At the r2SCAN level, the (100) surface of Cs3Al3OSe4S (P-1) shows an ionization potential of 4.63 eV.
At the r2SCAN level, the (001) surface of MgPtO3 (C2/m) shows an ionization potential of 7.74 eV.
At the r2SCAN+rVV10 level, the (100) facet of palladium(IV) oxide (Pnma) shows an ionization potential of 7.50 eV.
At the r2SCAN level, the (010) surface of TlPbLaSi3O9 (P-1) shows an ionization potential of 5.97 eV.
At the r2SCAN level, the (0001) surface of ZrMo2O8 (P-3m1) shows an ionization potential of 9.19 eV.
According to r2SCAN+rVV10, the (100) facet of ordered InTe0.5S2.5 (Pnma) has an ionization potential of 5.98 eV.
At the r2SCAN+rVV10 level, the (01-12) facet of bismuth indium sulfide (BiInS2) (P-3m1) shows an ionization potential of 4.27 eV.
According to r2SCAN+rVV10, the (110) facet of Ag3Ge2Si3P6 (I-43m) has an ionization potential of 5.29 eV.
According to r2SCAN, the (010) facet of sodium iron sulfide (NaFeS2) (C2/c) has an ionization potential of 5.53 eV.
At the r2SCAN level, the (001) facet of Ca2LuO2N (I4/mmm) shows an ionization potential of 1.79 eV.
According to r2SCAN, the (010) facet of lutetium bismuth oxide (LuBi3O6) (Pc) has an ionization potential of 5.21 eV.
According to r2SCAN, the (130) facet of magnesium zinc oxide (MgZn2O3) (Immm) has an ionization potential of 5.09 eV.
At the r2SCAN level, the (11-20) facet of Be10O7N2 (P3m1) shows an ionization potential of 5.57 eV.
At the r2SCAN level, the (100) facet of magnesium molybdenum oxide (Mg2MoO4) (Fd-3m) shows an ionization potential of 4.28 eV.
According to r2SCAN, the (110) facet of chalcopyrite magnesium germanium diphosphide has an ionization potential of 5.67 eV.
According to r2SCAN, the (107) facet of Ba2Ca2Zn3As3F5 (P4/nmm) has an ionization potential of 3.10 eV.
According to r2SCAN+D4, the (0001) facet of AlSiS (R-3m) has an ionization potential of 4.78 eV.
According to r2SCAN, the (100) facet of Ra2SiO4 (C2/m) has an ionization potential of 3.19 eV.
At the r2SCAN level, the (010) surface of Pb2UO2(PO4)2 (P-1) shows an ionization potential of 6.76 eV.
According to r2SCAN, the (11-20) facet of hexagonal ErGaO3 (remark: 4f levels left out) has an ionization potential of 6.24 eV.
At the r2SCAN level, the (100) facet of calcium chromium rhenium oxide (Ca2CrRe2O12) (Pbcn) (no spin) shows an ionization potential of 7.38 eV.
At the r2SCAN+rVV10 level, the (001) facet of RuN3F2 (P-1) shows an ionization potential of 6.28 eV.
According to r2SCAN, the (10-1) facet of Li4Al8Nb3VN16 (P21) has an ionization potential of 4.79 eV.
At the r2SCAN level, the (110) facet of AlGeTaO6 (P42nm) shows an ionization potential of 7.54 eV.
At the r2SCAN+rVV10 level, the (01-12) surface of AgBiO2 (R-3m) shows an ionization potential of 4.43 eV.
According to r2SCAN+rVV10, the (0001) facet of zinc phosphorus triselenide (R-3) has an ionization potential of 5.81 eV.
At the r2SCAN level, the (001) facet of titanium tin oxide (Ti6Sn7O26) (P-421m) shows an ionization potential of 6.01 eV.
According to r2SCAN, the (112) facet of ordered BeTe0.5Se0.5 (P-4m2) has an ionization potential of 5.75 eV.
According to r2SCAN, the (100) surface of SnN2 (Pa-3) has an ionization potential of 4.24 eV.
At the r2SCAN level, the (110) facet of chalcopyrite NaPN2 shows an ionization potential of 5.40 eV.
At the r2SCAN+rVV10 level, the (10-10) facet of wurtzite indium mononitride (P63mc) shows an ionization potential of 5.27 eV.
At the r2SCAN+rVV10 level, the (001) facet of mercury rhenium selenide (Hg3Re8Se16) (P-1) shows an ionization potential of 5.16 eV.